Simulation summary

Formula	Space group	Case	Functional	Remark	Surface energy [J/m²]
cubic IrCo₂Ga	F-43m	(110)-oriented surface, 6.2 Å film	vdW-DF	doubtful: it includes the strain energy of another functional's geometry	1.6
YAuSi	P63mc	(11-20) surface, 8.5 Å film	optB88-vdW	-	1.6